DFT results

Crystal  Symmetry  Theory  Result
hexagonal Cu$_{2}$Ge$_{2}$Te$_{3}$  P6$_{3}$/mmc  r2SCAN+rVV10  net magnetic moment μ 0.0 μB per atom
monoclinic NiH$_{6}$C$_{4}$O$_{6}$  P2$_{1}$/c  r2SCAN+U+rVV10  maximum local magnetic moment 1.71 Bohr magnetons; volume magnetization μ$_{0M}$ 0.00 T; energy gain of the FM state over the most stable alternative spin configuration -10 meV per magnetic atom